DFT results

[r²SCAN+rVV10] OH-terminated α-cristobalite SiO2(101) with 4.9 single Si-OH groups per nm², band of the Si-O stretch of OH bonded to Si (mixed with the motion of the slab's own bonds; the higher in wavenumber of 2 such; 2 modes per cell) at the reacting site after the step O-H* + SiMe2(NMe2)2 → O-SiMe(NMe2)2* + CH4, 1.6 nm² surface cell (remark: such values missed their lab check in r2SCAN+rVV10; the product may have lower forms): harmonic wavenumber of the band's lowest mode = 959 cm-1, harmonic wavenumber of the band's highest mode = 968 cm-1
[r²SCAN+rVV10] hydroxylated α-Al2O3(0001) with a bridging OH density of 15.3 nm⁻², band of the bend of CH bonded to two C and Ru (mixed with the C-C stretch of CH bonded to two C and Ru; the 2nd highest in wavenumber of 5 such; 2 modes per cell) at the reacting site after the step O-H* + Ru(EtCp)2 → O-Ru(EtCp)* + EtCpH, 1.4 nm² surface cell (remark: such values missed their lab check in r2SCAN+rVV10; the product may have lower forms): harmonic wavenumber of the band's lowest mode = 1205 cm-1, harmonic wavenumber of the band's highest mode = 1234 cm-1
[r²SCAN+rVV10] a-InGaZnO4 with 6.9 surface OH sites per nm², band of the Ga-O stretch of OH bonded to Ga (2 modes per cell) at the reacting site after the step O-GaMe2* + H2O → O-GaMe(OH)* + CH4 (earlier: GaMe3 binds at O-H and loses Me as CH4), 1.2 nm² surface cell (remark: such values missed their lab check in r2SCAN+rVV10; one small patch, and a learned potential made the glass; the product may have lower forms): harmonic wavenumber of the band's lowest mode = 621 cm-1, harmonic wavenumber of the band's highest mode = 632 cm-1
[r²SCAN+rVV10] H-saturated Si(100)-2×1 (two H per dimer, one on each Si), band of the antisymmetric deformation of CH3 bonded to C (mixed with the scissor of CH2 bonded to C and N; 15 modes per cell) at the reacting site after the step Si-H* + Hf(NEt2)4 → Si-Hf(NEt2)3* + HNEt2, 1.2 nm² surface cell (remark: the product may have lower forms): harmonic wavenumber of the band's lowest mode = 1446 cm-1, harmonic wavenumber of the band's highest mode = 1496 cm-1, harmonic wavenumber (as seen by a field normal to the surface) = 1477 cm-1, harmonic wavenumber (as seen by a field parallel to the surface) = 1467 cm-1
[r²SCAN+rVV10] bare Mo(110) surface, band of the antisymmetric C-H stretch of CH3 bonded to N (2 modes per cell) at the reacting site after the step SiMe3(NMe2) → SiMe3* + NMe2*, 1.1 nm² surface cell (remark: such values missed their lab check in r2SCAN+rVV10; the product may have lower forms): harmonic wavenumber of the band's lowest mode = 3004 cm-1, harmonic wavenumber of the band's highest mode = 3009 cm-1
[r²SCAN+rVV10] bare Ir(111) surface, band of the up-and-down vibration of H bonded to three Ir (mixed with the in-plane vibration of H bonded to three Ir; 2 modes per cell) at the reacting site after the step SiH3* → SiH2* + H* (earlier: SiH4 dissociates at its bond to H), 1.0 nm² surface cell (remark: such values missed their lab check in r2SCAN+rVV10; one H had left the Si atom beforehand, which the equation doesn't show; the product may have lower forms): harmonic wavenumber of the band's lowest mode = 1339 cm-1, harmonic wavenumber of the band's highest mode = 1353 cm-1
[r²SCAN+rVV10] OH/H-terminated AlN(10-10) (one OH on each surface Al, one H on each surface N), band of the bend of OH bonded to Al (mixed with the Al-O stretch of OH bonded to Al; 3 modes per cell) at the reacting site before the step O-H* + SiMe3(NMe2) → O-SiMe3* + HNMe2, 0.9 nm² surface cell: harmonic wavenumber of the band's lowest mode = 799 cm-1, harmonic wavenumber of the band's highest mode = 839 cm-1
[r²SCAN+rVV10] bare Ru(0001) surface, band of the scissor of CH2 bonded to C and two Ru (2 modes per cell) at the reacting site after the step Et* → CH2=CH2* + H* (earlier: Et is adsorbed alone), 1.0 nm² surface cell (remark: such values missed their lab check in r2SCAN+rVV10; the product may have lower forms): harmonic wavenumber of the band's lowest mode = 1417 cm-1, harmonic wavenumber of the band's highest mode = 1434 cm-1